Computed values

## hafnium tantalum phosphide Hf3TaP4 (P3m1)
DFT-HSE06 results
ΔE_f: -1.26 eV/atom